Calculated properties

Q: What does vdW-DF3-opt2 give for a neutral Nb vacancy in TaNbW6 (Cmmm) (32-atom cell, from the pure elements) (remark: doubtful: it includes the strain energy of another functional's geometry)?
A: The formation energy is 4.60 eV.

Q: What does PET-OMat-S (machine-learned potential) give for neutral palladium on the platinum site (Pd_{Pt}) (site 3 of 5) in GaPd3Pt12 (P4/mmm) (32-atom simulation cell, with respect to the elemental phases)?
A: The formation energy is -0.03 eV.

Task: estimate the DFT-r2SCAN result for a neutral Fe vacancy (next to 3 Fe and 9 Pt) in Fe3Pt13 (Amm2) (32-atom cell, Fe-rich) (remark: doubtful: it includes the strain energy of another functional's geometry).
Answer: formation energy 1.57 eV

Task: estimate the BLYP result for neutral interstitial indium (In_{i}) in Al4Ga3InN8 (P1) (32-atom simulation cell, with respect to the elemental phases) (remark: doubtful: it includes the strain energy of another functional's geometry).
Answer: formation energy 12.21 eV

Task: estimate the DFT (LDA) result for a neutral zinc monovacancy (V_{Zn}) (next to 4 Se) in Mg2Se3TeZn2 (Cm) (32-atom simulation cell, with respect to the elemental phases) (remark: doubtful: it includes the strain energy of another functional's geometry).
Answer: formation energy 3.49 eV

Task: estimate the MACE-MPA-0 (machine-learned potential) result for a neutral sulfur monovacancy (V_{S}) (next to 1 Re and 2 Ta) in a sheet of MoReS6Ta (27-atom simulation cell, with respect to the elemental phases).
Answer: formation energy 1.61 eV

Task: estimate the DFT-HSE06 result for neutral interstitial potassium (K_{i}) in BiBr6KNa2 (R3) (30-atom simulation cell, with respect to the elemental phases) (remark: doubtful: it includes the strain energy of another functional's geometry).
Answer: formation energy -0.67 eV

Q: What does SCAN+rVV10 give for a neutral Sb-on-Au antisite (next to 1 Ga, 4 Sb and 1 Sn) in Au4GaSnSb2 (I4/mmm) (32-atom cell, from the pure elements) (remark: doubtful: it includes the strain energy of another functional's geometry)?
A: The formation energy is 0.17 eV.

Q: What does r2SCAN+rVV10 give for a neutral titanium monovacancy (V_{Ti}) (next to 2 Ag, 7 Al, 3 Cu and 4 Ti) in AgAl4Cu3Ti4 (Amm2) (36-atom simulation cell, with respect to the elemental phases)?
A: The formation energy is 2.92 eV.

Q: What does DFT-HSE06 give for a neutral Cs vacancy in CsGaSe2 (C2/c) (32-atom cell, from the pure elements) (remark: doubtful: it includes the strain energy of another functional's geometry)?
A: The formation energy is 4.04 eV.

Task: estimate the DFT-r2SCAN result for a neutral S-on-Se antisite (next to 2 Cu and 2 In) in Cu2InSe2S (Cc) (36-atom cell, from the pure elements).
Answer: formation energy -0.17 eV

Q: What does rev-vdW-DF2 give for a neutral tellurium monovacancy (V_{Te}) in hafnium ditelluride (P-3m1) (Hf-rich chemical potentials, 27 atoms per supercell, biaxial ε_∥ = -2.4% in (0001))?
A: The formation energy is 1.69 eV.

Q: What does DFT-PBEsol give for a neutral magnesium monovacancy (V_{Mg}) in Cu3Au-type MgPt3 (32-atom cell, Pt-rich growth conditions)?
A: The formation energy is 1.06 eV.

Task: estimate the DFT-HSE06 result for a neutral silver monovacancy (V_{Ag}) in AgScTe2 (R3m) (28-atom simulation cell, with respect to the elemental phases) (remark: doubtful: it includes the strain energy of another functional's geometry).
Answer: formation energy 0.69 eV

Task: estimate the SevenNet-0 (machine-learned potential) result for a neutral selenium monovacancy (V_{Se}) (6-fold site) in Se4Sn3 (R-3m) (28-atom cell, Se-rich growth conditions) (remark: doubtful: it includes the strain energy of another functional's geometry).
Answer: formation energy 0.89 eV

Q: What does mBEEF give for a neutral N interstitial in PdCu3 (P63/mmc) (24-atom cell, Pd-rich) (remark: doubtful: it includes the strain energy of another functional's geometry)?
A: The formation energy is 1.73 eV.

Task: estimate the DFT-HSE06 result for neutral aluminum on the gallium site (Al_{Ga}) (site 1 of 2) in Al3As7Ga4 (P1) (42-atom simulation cell, with respect to the elemental phases) (remark: doubtful: it includes the strain energy of another functional's geometry).
Answer: formation energy -0.33 eV

Q: What does AM05 give for neutral interstitial platinum (Pt_{i}) in Pt4Si4Ti3 (C2/m) (33-atom simulation cell, with respect to the elemental phases) (remark: doubtful: it includes the strain energy of another functional's geometry)?
A: The formation energy is 0.80 eV.

Q: What does DFT-r2SCAN give for neutral interstitial oxygen (O_{i}) in tantalum diarsenide (C2/m) (36-atom cell, As-rich growth conditions)?
A: The formation energy is -0.90 eV.

Q: What does PET-OMat-S (machine-learned potential) give for a neutral Cu vacancy in CuBSSe (I212121) (32-atom cell, from the pure elements)?
A: The formation energy is -0.28 eV.

Task: estimate the DFT-PBEsol result for neutral magnesium on the palladium site (Mg_{Pd}) (site 4 of 4) in MgPd9Ti2 (P4/mmm) (48-atom simulation cell, with respect to the elemental phases).
Answer: formation energy -0.54 eV

Task: estimate the optB88-vdW result for a neutral sulfur monovacancy (V_{S}) in Hg3S4Zn (P-43m) (32-atom simulation cell, with respect to the elemental phases) (remark: doubtful: it includes the strain energy of another functional's geometry).
Answer: formation energy 1.15 eV

Task: estimate the DFT-r2SCAN result for neutral interstitial sulfur (S_{i}) in Cd3Mg2SSe4 (Cm) (30-atom simulation cell, with respect to the elemental phases).
Answer: formation energy 1.03 eV

Q: What does r2SCAN+rVV10 give for neutral interstitial vanadium in Al2Cl8V (C2/c) (44-atom simulation cell, with respect to the elemental phases) (remark: doubtful: it includes the strain energy of another functional's geometry)?
A: The formation energy is 3.70 eV.